[r2SCAN with HSE06 band edges] cubic ordered AlSb0.125As0.875 [F-43m], substitutional Er impurity at the Al site (Er_{Al}), ordered alloy, 16e Wyckoff site, 4-fold As coordination, average bond length 2.48 Å: only stable charge state = 0.00 e
[DFT-HSE06] monoclinic ordered In0.125Al0.875N [Cm], substitutional Sc impurity at the Al site (Sc_{Al}), chemically ordered alloy, 2a site, 4 N neighbors, mean bond length 1.91 Å: only stable charge state = 0.00 e
[DFT-HSE06] cubic ordered Ga0.875Al0.125As [F-43m], substitutional Y impurity at the Al site (Y_{Al}), chemically ordered alloy: only stable charge state = 0.00 e
[DFT-HSE06] Mg3CdTe4 [P-43m], Be on Mg's site, an ordered alloy: only stable charge state = 0.00 e
[DFT-HSE06] wurtzite CdS [P63mc], Mn on Cd's site (remark: this method missed its lab check): only stable charge state = 0.00 e
[r2SCAN with HSE06 band edges] ferroelectric LiNbO3, substitutional Ca impurity at the Li site (Ca_{Li}) (remark: a further charge may be stable; this method missed its lab check): only stable charge state = 1 e
[DD-RSH-CAM] alpha-Bi2Te3, substitutional Mo impurity at the Bi site (Mo_{Bi}) (remark: this method missed its lab check): only stable charge state = 0.00 e
[DD-RSH-CAM] zinc-blende CdTe [F-43m], Be on Cd's site: only stable charge state = 0.00 e